First-principles data

Calculations on Cl at the Σ19 (116)[1-10] STGB in bcc Mo (one solute atom per 0.61 nm²) with r2SCAN (remark: only its sign was checked against measurements) yield a Rice-Wang change in the work of separation per solute atom (negative if embrittling) (solute left where the cleavage finds it) of -3.31 eV and a change in the work of separation per area (solute left where the cleavage finds it) of -0.87 J/m².